Computed values

compound  system  functional  remark  result
bare CoSi2(111), ending in a Si-Co-Si trilayer  ordered monolayer of the thiol C4H10S (R-SH → RS* + ½ H2, R = butyl), 4.1 molecules per square nanometre, with 2 in the computational cell  rev-vdW-DF2  not checked against measurements  average reaction energy per adsorbate (uncoated surface and gas as reference, negative = favourable) -1.57 eV; monolayer formation energy per unit area from the uncoated surface and the gas (negative if favourable) -6.4 eV/nm²; work function Φ of the uncoated substrate 5.32 eV
4H-SiC(0001), with one OH on each top Si atom  ordered monolayer of the aminosilane C10H17NSi (O-H* + R-SiMe2(NMe2) → O-SiMe2R* + HNMe2, R = phenyl), 2.04 molecules per nm², 1 per cell  rev-vdW-DF2  not checked against measurements; on the hexagonally stacked one of this polytype's two terraces; the reference surface relaxed to a lower form  average reaction energy per adsorbate (uncoated surface and gas as reference, negative = favourable) -0.48 eV; monolayer formation energy per unit area from the uncoated surface and the gas (negative if favourable) -1.0 eV/nm²
pristine (110) surface of rutile TiO2  ordered monolayer of the phosphonic acid C18H39O3P (R-PO(OH)2 → RPO3H* + H*, R = octadecyl, H* on a surface anion), 2.61 molecules per square nanometre, with 1 in the computational cell  optB88-vdW on rev-vdW-DF2 geometries  not checked against measurements; sensitive to the slab's thickness  average reaction energy per adsorbate (uncoated surface and gas as reference, negative = favourable) -4.73 eV
bare Ir(111)  ordered monolayer of the phosphonic acid C12H24F3O3P (R-PO(OH)2 → RPO3H* + ½ H2, R = 12,12,12-trifluorododecyl), 4.49 molecules per nm², 2 per cell  BEEF-vdW on rev-vdW-DF2 geometries  not checked against measurements; a thicker slab probably binds a little more strongly  average reaction energy per adsorbate (uncoated surface and gas as reference, negative = favourable) -1.61 eV
Au(111) (clean surface)  ordered monolayer of the alkyne C14H26 (R-C≡CH → RCC* + ½ H2, R = dodecyl), 4.58 molecules per square nanometre, with 1 in the computational cell  rev-vdW-DF2  not checked against measurements; without the herringbone reconstruction  average reaction energy per adsorbate (uncoated surface and gas as reference, negative = favourable) -0.74 eV; monolayer formation energy per unit area from the uncoated surface and the gas (negative if favourable) -3.4 eV/nm²; work function Φ of the uncoated substrate 5.44 eV
bare tetragonal SrTiO3(001), TiO2-ended  ordered monolayer of the alcohol C4H10O (R-OH → RO* + H*, R = butyl, H* on a surface anion), 3.3 molecules per nm², 1 per cell  r²SCAN+rVV10 on rev-vdW-DF2 geometries  not checked against measurements  average reaction energy per adsorbate (uncoated surface and gas as reference, negative = favourable) -1.91 eV
Rh(111) (clean surface)  ordered monolayer of the thiol C6H5F9S (R-SH → RS* + ½ H2, R = 1H,1H,2H,2H-perfluorohexyl), 2.3 molecules per square nanometre, with 1 in the computational cell  BEEF-vdW on rev-vdW-DF2 geometries  not checked against measurements  average reaction energy per adsorbate (uncoated surface and gas as reference, negative = favourable) -1.89 eV; work function Φ of the uncoated substrate 5.36 eV
Ta(110) (clean surface)  ordered monolayer of the thiol C11H24S (R-SH → RS* + ½ H2, R = undecyl), 3.72 molecules per square nanometre, with 2 in the computational cell  rev-vdW-DF2  not checked against measurements  average reaction energy per adsorbate (uncoated surface and gas as reference, negative = favourable) -3.65 eV; monolayer formation energy per unit area from the uncoated surface and the gas (negative if favourable) -13.6 eV/nm²; work function Φ of the uncoated substrate 5.06 eV
Al2O3(1-102) (α phase, clean surface)  ordered monolayer of the carboxylic acid C5H10O2 (R-COOH → RCOO* + H*, R = butyl, H* on a surface anion), 2.74 molecules per square nanometre, with 2 in the computational cell  rev-vdW-DF2  not checked against measurements  average reaction energy per adsorbate (uncoated surface and gas as reference, negative = favourable) -3.20 eV; monolayer formation energy per unit area from the uncoated surface and the gas (negative if favourable) -8.8 eV/nm²
Ti(0001) (clean surface)  ordered monolayer of the thiol C4H10S (R-SH → RS* + ½ H2, R = butyl), 4.49 molecules per square nanometre, with 1 in the computational cell  rev-vdW-DF2  not checked against measurements; r2SCAN+rVV10's magnetism here may be an artefact; without spin, though the layer may be magnetic  average reaction energy per adsorbate (uncoated surface and gas as reference, negative = favourable) -2.98 eV; monolayer formation energy per unit area from the uncoated surface and the gas (negative if favourable) -13.4 eV/nm²
bare β-Ga2O3(010)  ordered monolayer of the amine C6H7N (R-NH2 → RNH2*, R = phenyl), 4.37 molecules per nm², 3 per cell  optB88-vdW on rev-vdW-DF2 geometries  not checked against measurements; the uncoated surface has a lower, rebuilt form  average reaction energy per adsorbate (uncoated surface and gas as reference, negative = favourable) -1.87 eV
bare m-ZrO2(-111) surface  ordered monolayer of the sulfonic acid C10H5F17O3S (R-SO3H → RSO3* + H*, R = 1H,1H,2H,2H-perfluorodecyl, H* on a surface anion), 2.25 molecules per square nanometre, with 1 in the computational cell  r²SCAN+rVV10 on rev-vdW-DF2 geometries  not checked against measurements  average reaction energy per adsorbate (uncoated surface and gas as reference, negative = favourable) -4.04 eV
unmodified MgO (100) surface  ordered monolayer of the phosphonic acid C10H6F17O3P (R-PO(OH)2 → RPO3H* + H*, R = 1H,1H,2H,2H-perfluorodecyl, H* on a surface anion), 3.25 molecules per square nanometre, with 2 in the computational cell  BEEF-vdW on rev-vdW-DF2 geometries  not checked against measurements  average reaction energy per adsorbate (uncoated surface and gas as reference, negative = favourable) -2.81 eV
bare TiN(100)  ordered monolayer of the carboxylic acid C7H5F9O2 (R-COOH → RCOO* + ½ H2, R = 1H,1H,2H,2H-perfluorohexyl), 2.8 molecules per nm², 1 per cell  rev-vdW-DF2  not checked against measurements  average reaction energy per adsorbate (uncoated surface and gas as reference, negative = favourable) -2.57 eV; monolayer formation energy per unit area from the uncoated surface and the gas (negative if favourable) -7.2 eV/nm²; work function Φ of the uncoated substrate 3.20 eV
bare monoclinic HfO2(001)  ordered monolayer of the carboxylic acid C8H8O2 (R-COOH → RCOO* + H*, R = benzyl, H* on a surface anion), 2.53 molecules per nm², 2 per cell  optB88-vdW on rev-vdW-DF2 geometries  not checked against measurements; the surface may rebuild to a lower form; includes a rearrangement of the surface  average reaction energy per adsorbate (uncoated surface and gas as reference, negative = favourable) -3.28 eV
Al(111) (clean surface)  ordered monolayer of the thiol C18H38S (R-SH → RS* + ½ H2, R = octadecyl), 4.84 molecules per square nanometre, with 1 in the computational cell  BEEF-vdW on rev-vdW-DF2 geometries  not checked against measurements; a thicker slab binds a little more weakly  average reaction energy per adsorbate (uncoated surface and gas as reference, negative = favourable) -1.94 eV
pristine (110) surface of rutile SnO2  ordered monolayer of the phosphonic acid C8H19O3P (R-PO(OH)2 → RPO3H* + H*, R = octyl, H* on a surface anion), 3.11 molecules per square nanometre, with 2 in the computational cell  r²SCAN+rVV10 on rev-vdW-DF2 geometries  not checked against measurements; sensitive to the slab's thickness; a proton has passed between the heads, so the equation gives their average form  average reaction energy per adsorbate (uncoated surface and gas as reference, negative = favourable) -4.28 eV
Ru(0001) (clean surface)  ordered monolayer of the alcohol C10H5F17O (R-OH → RO* + ½ H2, R = 1H,1H,2H,2H-perfluorodecyl), 2.27 molecules per square nanometre, with 1 in the computational cell  r²SCAN+rVV10 on rev-vdW-DF2 geometries  not checked against measurements  average reaction energy per adsorbate (uncoated surface and gas as reference, negative = favourable) -1.56 eV; work function Φ of the uncoated substrate 5.16 eV
unmodified RuAl (110) surface  ordered monolayer of the phosphonic acid C8H19O3P (R-PO(OH)2 → RPO3* + H2, R = octyl), 3.19 molecules per square nanometre, with 2 in the computational cell  optB88-vdW on rev-vdW-DF2 geometries  not checked against measurements; r2SCAN+rVV10's magnetism here may be an artefact; the molecules pull a cation off the surface, and may etch it  average reaction energy per adsorbate (uncoated surface and gas as reference, negative = favourable) -3.69 eV
Nb(110) (clean surface)  ordered monolayer of the amine C12H27N (R-NH2 → RNH2*, R = dodecyl), 5.21 molecules per square nanometre, with 2 in the computational cell  optB88-vdW on rev-vdW-DF2 geometries  not checked against measurements  average reaction energy per adsorbate (uncoated surface and gas as reference, negative = favourable) -2.23 eV
bare monoclinic WO3(001)  ordered monolayer of the carboxylic acid C7H5F9O2 (R-COOH → RCOO* + H*, R = 1H,1H,2H,2H-perfluorohexyl, H* on a surface anion), 1.84 molecules per nm², 1 per cell  optB88-vdW on rev-vdW-DF2 geometries  not checked against measurements; protons moved, so the layer isn't quite the equation's product  average reaction energy per adsorbate (uncoated surface and gas as reference, negative = favourable) -2.04 eV
unmodified AlN (10-10) surface  ordered monolayer of the alcohol C4H10O (R-OH → RO* + H*, R = butyl, H* on a surface anion), 2.59 molecules per square nanometre, with 2 in the computational cell  BEEF-vdW on rev-vdW-DF2 geometries  not checked against measurements  average reaction energy per adsorbate (uncoated surface and gas as reference, negative = favourable) -3.15 eV
pristine Ta-terminated θ-TaN (0001) surface  ordered monolayer of the carboxylic acid C13H26O2 (R-COOH → RCOO* + ½ H2, R = dodecyl), 5.38 molecules per square nanometre, with 2 in the computational cell  optB88-vdW on rev-vdW-DF2 geometries  not checked against measurements; the uncoated surface has a lower, rebuilt form; a carboxylate has bent over, and binds through its carbon too  average reaction energy per adsorbate (uncoated surface and gas as reference, negative = favourable) -4.21 eV
bare Co(0001)  ordered monolayer of the phosphonic acid C12H27O3P (R-PO(OH)2 → RPO3H* + ½ H2, R = dodecyl), 4.76 molecules per nm², 1 per cell  BEEF-vdW on rev-vdW-DF2 geometries  not checked against measurements  average reaction energy per adsorbate (uncoated surface and gas as reference, negative = favourable) -2.06 eV
bare Pt(111)  ordered monolayer of the carboxylic acid C12H25NO2 (R-COOH → RCOO* + ½ H2, R = 11-aminoundecyl), 5 molecules per nm², 1 per cell  BEEF-vdW on rev-vdW-DF2 geometries  not checked against measurements  average reaction energy per adsorbate (uncoated surface and gas as reference, negative = favourable) -0.58 eV; work function Φ of the uncoated substrate 5.92 eV
clean hexagonal La2O3(0001)  ordered monolayer of the thiol C8H18S (R-SH → RS* + H*, R = octyl, H* on a surface anion), 2.99 molecules per square nanometre, with 2 in the computational cell  optB88-vdW on rev-vdW-DF2 geometries  not checked against measurements; includes a rearrangement of the surface  average reaction energy per adsorbate (uncoated surface and gas as reference, negative = favourable) -1.88 eV
bare Cu(110)  ordered monolayer of the phosphonic acid C10H6F17O3P (R-PO(OH)2 → RPO3H* + ½ H2, R = 1H,1H,2H,2H-perfluorodecyl), 3.19 molecules per nm², 2 per cell  optB88-vdW on rev-vdW-DF2 geometries  not checked against measurements; a thicker slab binds a little more weakly  average reaction energy per adsorbate (uncoated surface and gas as reference, negative = favourable) -3.12 eV
H/Ge(111) (1 ML, on-top sites)  ordered monolayer of the alkyne C12H5F17 (Ge-H* + R-C≡CH → Ge-CH=CHR*, R = 1H,1H,2H,2H-perfluorodecyl), 2.41 molecules per square nanometre, with 1 in the computational cell  r²SCAN+rVV10 on rev-vdW-DF2 geometries  not checked against measurements  average reaction energy per adsorbate (uncoated surface and gas as reference, negative = favourable) -2.65 eV
bare WC(0001), ending in W  ordered monolayer of the phosphonic acid C12H27O3P (R-PO(OH)2 → RPO3H* + ½ H2, R = dodecyl), 4.55 molecules per square nanometre, with 1 in the computational cell  BEEF-vdW on rev-vdW-DF2 geometries  not checked against measurements  average reaction energy per adsorbate (uncoated surface and gas as reference, negative = favourable) -3.09 eV; work function Φ of the uncoated substrate 5.09 eV
unmodified GaN (10-10) surface  ordered monolayer of the phosphonic acid C18H39O3P (R-PO(OH)2 → RPO3H* + H*, R = octadecyl, H* on a surface anion), 2.43 molecules per square nanometre, with 2 in the computational cell  r²SCAN+rVV10 on rev-vdW-DF2 geometries  not checked against measurements; protons moved, so the layer isn't quite the equation's product  average reaction energy per adsorbate (uncoated surface and gas as reference, negative = favourable) -6.80 eV
bare W(110)  ordered monolayer of the carboxylic acid C7HF5O2 (R-COOH → RCOO* + ½ H2, R = pentafluorophenyl), 2.83 molecules per nm², 1 per cell  rev-vdW-DF2  not checked against measurements; a carboxylate has bent over, and binds through its carbon too  average reaction energy per adsorbate (uncoated surface and gas as reference, negative = favourable) -2.55 eV; monolayer formation energy per unit area from the uncoated surface and the gas (negative if favourable) -7.2 eV/nm²
bare Ni(111)  ordered monolayer of the amine C12H27N (R-NH2 → RNH2*, R = dodecyl), 3.85 molecules per nm², 1 per cell  BEEF-vdW on rev-vdW-DF2 geometries  not checked against measurements  average reaction energy per adsorbate (uncoated surface and gas as reference, negative = favourable) -0.97 eV; work function Φ of the uncoated substrate 5.28 eV